[PBE] Si4TiW [Amm2], ε_biax = -0.8% in the (001) plane: distance from titanium to the furthest atom in its first coordination sphere = 2.713 angstrom, out-of-plane strain ε⊥ for the (001) orientation = 0.775 %
[r2SCAN] ZrTiN2 [Cmmm], -1% biaxial strain in the (010) plane: distance from titanium to the furthest atom in its first coordination sphere = 2.244 angstrom, out-of-plane strain ε⊥ for the (010) orientation = 0.685 %
[PBE] ordered PbZr0.5Ti0.5O3 [Pmm2], ε_biax = +1.2% in the (010) plane: distance from titanium to the furthest atom in its first coordination sphere = 2.082 angstrom, out-of-plane strain ε⊥ for the (010) orientation = -0.814 %
[PBE] HfZrTi2O8 [C222], +1.5% biaxial strain in the (001) plane: distance from titanium to the furthest atom in its first coordination sphere = 2.003 angstrom, out-of-plane strain ε⊥ for the (001) orientation = -1.746 %
[PBEsol] Si4Ti2VZr [Pmmm], under an applied pressure of 10 GPa: distance from titanium to the furthest atom in its first coordination sphere = 2.877 angstrom, ΔV/V = -5.957 %
[r2SCAN] TiO2(B) [C2/m], -3% uniaxial strain along [010]: distance from titanium to the furthest atom in its first coordination sphere = 2.188 angstrom, mean strain normal to the load axis = 0.976 %
[PBEsol] NiSi4TiZr2 [Pm], ε_biax = -1% in the (010) plane: distance from titanium to the furthest atom in its first coordination sphere = 2.737 angstrom, out-of-plane strain ε⊥ for the (010) orientation = 0.882 %
[PBEsol] ZrTiO4 [Cmmm], -1% biaxial strain in the (001) plane: distance from titanium to the furthest atom in its first coordination sphere = 1.993 angstrom, out-of-plane strain ε⊥ for the (001) orientation = 0.703 %
[PBEsol] TiPt3Si3Ge [Pm], -1% uniaxial strain along [010]: distance from titanium to the furthest atom in its first coordination sphere = 2.968 angstrom, mean strain normal to the load axis = 0.362 %
[PBEsol] NbO8Ti3 [P2/m], ε_biax = -1% in the (010) plane: distance from titanium to the furthest atom in its first coordination sphere = 1.997 angstrom, out-of-plane strain ε⊥ for the (010) orientation = 0.791 %
[LDA] TiW3 [P2/m], -1.5% strain applied along the [001] axis: distance from titanium to the furthest atom in its first coordination sphere = 2.742 angstrom, mean strain normal to the load axis = 0.518 %
[r2SCAN] gamma-CuTi, +1.5% strain applied along the [110] axis (remark: doubtful): distance from titanium to the furthest atom in its first coordination sphere = 3.128 angstrom
[PBE] Fe2TiO5 [Cmc21], -3% uniaxial strain along [100]: distance from titanium to the furthest atom in its first coordination sphere = 2.135 angstrom, mean strain normal to the load axis = 1.366 %
[r2SCAN] TiV2NbO8 [Cmmm], +2.4% biaxial strain in the (100) plane: distance from titanium to the furthest atom in its first coordination sphere = 1.992 angstrom, out-of-plane strain ε⊥ for the (100) orientation = -0.778 %
[PBEsol] O4TiW [Cmmm], under an applied pressure of 7.5 GPa: distance from titanium to the furthest atom in its first coordination sphere = 1.965 angstrom, ΔV/V = -2.710 %
[PBEsol] CaO6PbTiZr [Pm], ε_biax = +1% in the (010) plane: distance from titanium to the furthest atom in its first coordination sphere = 2.010 angstrom, out-of-plane strain ε⊥ for the (010) orientation = -0.765 %